Computed values

At the r²SCAN level, an ordered alloy with selenium at a site fraction x = 1/16 on the germanium sublattice of germanium (Ge) [Fd-3m] (F-43m Ge15Se cell, zero net charge, [111] tensile loading, transverse and shear stresses relaxed) shows a length of the most stretched Ge–Se bond at 12.5% tensile strain of 3.103 angstrom, a length of the most stretched Ge–Se bond at 15% tensile strain of 3.243 angstrom, a length of the most stretched Ge–Se bond at 16.2% tensile strain of 3.322 angstrom, a length of the most stretched Ge–Se bond at 17.5% tensile strain of 3.408 angstrom, a length of the most stretched Ge–Se bond at 20% tensile strain of 3.606 angstrom and a length of the most stretched Ge–Se bond at 22.5% tensile strain of 3.867 angstrom. At the transition-state theory with Eckart tunneling on PW6B95-D3(BJ)//ωB97X-D3(BJ) level, Ti(CH3)Cl3 + H2O2 → Ti(CH3)(OOH)Cl2 + HCl (gas-phase protonolysis) (remark: the same calculation in ωB97M-V missed its lab check on rates) shows a log10 of the bimolecular rate constant in cm³/(molecule·s) at 100 °C (high-pressure limit) of -18.3, a log10 of the bimolecular rate constant in cm³/(molecule·s) at 200 °C (high-pressure limit) of -17.5, a log10 of the bimolecular rate constant in cm³/(molecule·s) at 300 °C (high-pressure limit) of -17.0 and a log10 of the bimolecular rate constant in cm³/(molecule·s) at 400 °C (high-pressure limit) of -16.6. At the HSE06 ΔSCF on r²SCAN geometries level, the Ga_Zr–C_O complex in monoclinic zirconium oxide [P2_1/c] (charge +1, on the O site with 3 Zr at 2.05 to 2.16 Å, atom: Zr with 6 O at 2.05 to 2.28 Å and 1 C at 2.40 Å, 2.1 Å from the defect) (remark: such values missed their lab check, which had only other elements) shows a Zr 3d core-level shift relative to the perfect crystal of -0.50 eV. According to rev-vdW-DF2, the surface reaction MoOBr2_ad → MoOBr_ad + Br_ad on Si-terminated Mo3Si(110) in the presence of 11.8 coadsorbed O per nm² (in-plane cell area 1.35 nm²) (remark: this method missed its lab check on clean surfaces' barriers; the layer has a lower arrangement that the search missed; the saddle has no imaginary mode on a rigid slab; the surface itself rearranges; the layer rearranges into a higher form than its reference, and a lower one may exist) has a transition-state destabilisation relative to the clean surface, both energies referenced to the gas (positive = less stable) of 1.66 eV. According to r²SCAN ΔSCF on r²SCAN+rVV10 geometries, a surface Cu atom (bonded to 8 Cu, and to N of the adsorbate; 0.3 Å above the adsorbate-free surface's top heavy atom) beside intact adsorbed SiMe3(NMe2) on adsorbate-free Cu (100) facet (adsorption density 0.99 nm⁻²) (remark: its lab check passed, but had no case like this) has a Cu 2p3/2 core-level binding energy relative to EF (calibrated against one experimental peak) of 932.33 eV, a Cu 2p3/2 binding energy shift relative to the substrate peak of -0.48 eV, a Cu 2p3/2 CLS in the initial-state approximation, relative to the substrate peak of -0.68 eV and a final-state term of ΔEB(Cu 2p3/2) relative to the substrate peak of 0.20 eV. At the rev-vdW-DF2 level, the band of the antisymmetric N-C stretch of CH3 bonded to N (mixed with the rock of CH3 bonded to N; the higher in wavenumber of 2 such; one mode per cell) at the reacting site after the step SiMe3(NMe2) → SiMe3* + NMe2* on bare (111)-oriented Rh (in-plane cell area of 1.0 nm²) (remark: the product may have lower forms) shows an average bond length for the stretching mode of 1.472 angstrom. At the r²SCAN+rVV10 level, layered hexagonal (held flat) AlN with Ca on 8.33% of the cation sites and Hf on 8.33% of the cation sites (clamped to the wurtzite phase's (0001) plane at -2% biaxial strain, one quasi-random Al40Ca4Hf4N48 cell) shows an effective CN of N of 3.1 and an average first-shell bond length of N of 1.815 angstrom. At the HSE06 level, near-interface N vacancy in Al2O3/GaN(0001) (interface 2 (Al2O3 on N-polar GaN(000-1)), 0.9 Å into the GaN) (remark: one site in one model; a metastable level; includes a wider rearrangement of the stack; the defect moves or rebonds away from this site; an unsure charge correction; this method missed its lab check) shows a thermodynamic charge transition level ε(+3/+2) referenced to the GaN valence band maximum of 2.42 eV. At the HISS level, the Bi_Si–Bi_Si complex in elemental silicon (Si) (spin-polarized, total moment 1 μB at charge state +1 and 0 μB at charge state 0) (remark: one charge is never the lowest (negative U); it has rearranged away from the named sites; the pair isn't bound at some charges; one vibration describes it poorly; from an extrapolated curve; such values missed their lab check) shows a Huang–Rhys factor on the q = 0 potential energy surface, starting from the q = +1 structure of 42. According to RPBE//rev-vdW-DF2, the reaction Al(iPr-amd)(CH3)* → Al(CH3)* + iPr-amd* on Al-terminated Ni2Al3(10-11) (iPr-amd: N,N'-diisopropylacetamidinate) (remark: DFT didn't follow the whole path) has a forward barrier Ea,fwd, referenced to the adsorbed reactant of 1.38 eV. At the r²SCAN ΔSCF level, the O atom (of those within 4 Å) whose 1s level changes most at an O vacancy holding one H (charge +1) in amorphous oxide with a metal composition of In:Ga:Zn = 2:3:1 (remark: not checked against measurements; a learned potential made the glass; without the cell's charged background, about 0.2 eV higher per unit of positive charge; some sites include a lasting rearrangement of the glass) shows an O 1s BE shift vs. the defect-free film's O mean (average of 24 sites) of 0.14 eV, a minimum ΔEB(O 1s) over 24 sites, referenced to the mean for O in the defect-free film of -0.44 eV, an Eb(O 1s, highest of 24 sites) − Eb(O 1s, defect-free film mean) of 0.85 eV, an O 1s core-level binding energy shift relative to the O average in the defect-free film, averaged over the 3 sites bonded to 2 Ga and 1 Zn of 0.24 eV, an O 1s core-level binding energy shift relative to the O average in the defect-free film, averaged over the 3 sites bonded to 2 In and 1 Ga of 0.07 eV and an O 1s core-level binding energy shift relative to the O average in the defect-free film, averaged over the 3 sites bonded to 2 In and 2 Ga of 0.04 eV. At the r²SCAN level, an In atom (bonded to 5 O; 3.42 Å from the defect) at an O vacancy (charge +2; the missing O was bonded to 2 In and 2 Zn; nearest metals Zn at 2.1 Å, Zn at 2.5 Å, In at 2.5 Å, Zn at 2.9 Å and In at 2.9 Å) in amorphous In-Zn-O with In:Zn = 1:3 (remark: such values missed their lab check, which had only other elements; a learned potential made the glass; includes a lasting rearrangement of the glass; the sign means little, as η is near 1) shows a C_Q (e²qQ/h) of ¹¹⁵In of 217 MHz and an EFG asymmetry parameter η of 0.93. According to ωB97M-V/SMD//B3LYP-D4, Si-O bond cleavage of Si(OH)3-OB(OH)2 (borosilicate glass cluster) by two HF in aqueous solution (extra explicit H2O: 3, etchant: 1 mol/L, preassociated, mechanism: associative) (remark: this method missed its lab check) has a Gibbs energy of activation at 25 °C taken as the largest increase from the reactants or any preceding minimum of 58.3 kJ/mol and a log₁₀(k_TST/s⁻¹) per bond (25 °C, [preassociated etchant] = 1 M) of 2.6. According to r²SCAN+rVV10, the reaction AsH2C(CH3)3(g) → AsHC(CH3)3* + H* (dissociative adsorption) at two atoms of one trimer (bare As and bare As) on clean GaAs(111)B-2×2 (1.66 nm² cell) (remark: not checked against measurements) has an energy of adsorption before reaction, with negative values for bound states of -0.41 eV and a reaction energy from separated reactants to product of -0.44 eV. According to B3LYP-D4/C-PCM with no outer waters, aqueous [GeF2(H2O)] (trigonal pyramidal, singlet) has a Ge–F bond length of 1.845 angstrom and a bond length R(Ge–OH₂) of 2.155 angstrom. According to PBEsol on rescaled r²SCAN geometries, a free-standing 2.95 nm thick (001) film of NbAs [I41md] (20 atomic layers, unlike faces with the top one Nb-terminated, with 8.3 O atoms/nm² adsorbed in an ordered layer on the top face, 300 K, current along the more conductive in-plane <100> axis) (remark: not checked against measurements) has a ballistic-limit G/W (chemical potential shift Δμ = -0.2 eV) of 9.76 G₀/nm, a ballistic-limit G/W (chemical potential shift Δμ = -0.1 eV) of 7.92 G₀/nm, a ballistic-limit G/W (chemical potential shift Δμ = +0.1 eV) of 6.43 G₀/nm and a ballistic-limit G/W (chemical potential shift Δμ = +0.2 eV) of 7.70 G₀/nm. At the r²SCAN level, an O atom (bonded to 2 Ga; to 3 Ga without the defect; 1.86 Å from the defect) at interstitial H (charge -1; as a hydroxyl; nearest metals Ga at 2.5 Å, Ga at 2.5 Å, Ga at 2.8 Å, Ga at 2.9 Å and Ga at 3.1 Å) in non-crystalline Ga2O3 (remark: not checked against measurements; a learned potential made the glass; metals trap two of the electrons; without the cell's charged background, about 0.2 eV higher per unit of positive charge; with the core hole its sign may differ) shows an initial-state oxygen 1s core-electron binding energy minus its mean value in the film without defects of -0.80 eV and an O 1s binding energy shift without final-state effects, relative to the same atom in the absence of the defect of -1.17 eV. At the HSE06 level, the W_In–Mg_Zn complex in indium gallium zinc oxide (InGaZnO4) [P2/m] (Ga and Zn ordered in rows, charge +2, spin 1/2, on the In site with 6 O at a mean 2.19 Å, about C1 symmetry, nucleus: Ga with 5 O at 1.85 to 2.11 Å, 3.63 Å from the atom with the most spin) (remark: sensitive to the k-mesh) shows a CQ(⁶⁹Ga) of 22.1 MHz, an EFG asymmetry parameter η of 0.08, a spin density integrated over the atom's Voronoi cell of 0.003 electrons, a s contribution to the site's PAW-sphere spin magnetisation of 0.001 electrons and a p-orbital spin population in the atom's PAW sphere of 0.002 electrons. According to HSE06//r²SCAN+rVV10, reconstructed clean β-Si3N4(0001) with 2 N replaced by 3 O at 4.0 sites per nm² (surface area of 1.50 nm² per cell) (remark: a rebuilt layer, which a real surface needn't reach) has a shift of the vacuum level from the unmodified surface, relative to the potential deep in the slab of 0.59 eV. At the HSE06 ΔSCF on r²SCAN+rVV10 geometries level, an F atom (in F4P; bonded to P; F-P 1.55 Å; one of 2 alike) of reacted PF5 (split into F4HOP (with OH from the slab, with no bond to the surface) and F (on Si)) on α-cristobalite SiO2(101) surface with 4.9 single silanol groups per nm² (adsorption density 0.61 nm⁻²) (remark: not checked against measurements; other products may be lower) shows a F 1s core-electron binding-energy shift relative to molecular PF5 in the gas phase, F bound to P, mean over 5 atoms of -1.16 eV. At the rev-vdW-DF2 level, adsorbed SiBr3N(CH3)2 on the Mo–Si-terminated t-MoSi2(110) surface (t = tetragonal) (remark: an adsorbate has partly split) shows a ΔE_ZPE upon adsorption of -0.01 eV, a net Bader charge of the adsorbate of -0.77 e, a work function shift on adsorption at 1 adsorbate per 1.25 nm² of -0.21 eV and a maximum harmonic vibrational wavenumber of the adsorbate of 3045 cm^-1. At the r²SCAN+rVV10 level, Mg_3/ZrN(100) (clean surface) (energetically preferred flat adsorption geometry) (remark: the program warned about an electronic state) shows a closest Mg···Mg contact within the cluster of 3.14 angstrom, a minimum distance to surface N atoms of 2.19 angstrom, a ms of the cluster (Hirshfeld, net) of 0.0 μB and a cluster–support adhesion energy, E_adh (gas-phase cluster fixed in the adsorbed geometry as reference, positive for binding) of 4.51 eV. According to HISS, a •Al≡N3 dangling bond with an added Cl, near the interface of Si3N4 on polar-face Al0.25Ga0.75N (in Al0.25Ga0.75N, 0.7 Å from the metal-polar Al0.25Ga0.75N(0001)/Si3N4 interface (no. 1)) (remark: one site in one model; the site was built around H, so may be tight; a lower structure may be missing; not checked against measurements) has a ΔE(passivation) with Cl2 molecules as the source or sink of atoms, for εF at midgap in Al0.25Ga0.75N (negative values exothermic) of -1.11 eV and an energy of passivation by HCl with release of 1/2 H2 (exothermic if negative), Fermi level at mid-gap of Al0.25Ga0.75N of -0.09 eV. According to LAK on r²SCAN geometries, an O atom (bonded to 3 In and 1 Ga; 2.71 Å from the defect) at an O vacancy holding one H (charge +1; as H on metal; the missing O was bonded to 2 In and 1 Ga; nearest metals In at 1.9 Å, In at 2.1 Å, Ga at 2.7 Å, Ga at 3.1 Å and Ga at 3.4 Å) in amorphous oxide with a metal composition of In:Ga:Zn = 3:2:1 (remark: such values missed their lab check; a learned potential made the glass; the sign means little, as η is near 1) has a nuclear quadrupole coupling constant C_Q of ¹⁷O of -1.13 MHz.